[PBEsol+DMFT] Ti4Co3Pt (C2/m, No. 12): largest long-lived d-shell local moment in the paramagnetic state = 0.421 μ_B, max. instantaneous d moment = 1.631 μ_B, m*/m_band = 1.474
[PBEsol+DMFT] Heusler Co2FeSi: largest long-lived d-shell local moment in the paramagnetic state = 2.519 μ_B, max. instantaneous d moment = 2.724 μ_B
[PBEsol+DMFT] GeSb2Te4 (R3m, No. 160), vanadium-on-Ge substitution, 1 in 4: largest long-lived d-shell local moment in the paramagnetic state = 3.179 μ_B, max. instantaneous d moment = 3.352 μ_B
[PBEsol+DMFT] D03 Mn3Si, Au-on-Si substitution, 1 in 8: largest long-lived d-shell local moment in the paramagnetic state = 2.229 μ_B, max. instantaneous d moment = 2.730 μ_B
[PBEsol+DMFT] ScFe4P2 (P4_2/mnm, No. 136), Ru-on-Fe substitution, 1 in 16: largest long-lived d-shell local moment in the paramagnetic state = 1.345 μ_B, max. instantaneous d moment = 2.127 μ_B
[PBEsol+DMFT] Mn2FeAs (F-43m, No. 216): largest long-lived d-shell local moment in the paramagnetic state = 2.789 μ_B, max. instantaneous d moment = 3.089 μ_B
[PBEsol+DMFT] Sc3PdGa2 (P4/mmm, No. 123): largest long-lived d-shell local moment in the paramagnetic state = 0.010 μ_B, max. instantaneous d moment = 0.769 μ_B, m*/m_band = 1.004
[PBEsol+DMFT] MoFe4Pt (F-43m): largest long-lived d-shell local moment in the paramagnetic state = 1.396 μ_B, max. instantaneous d moment = 2.196 μ_B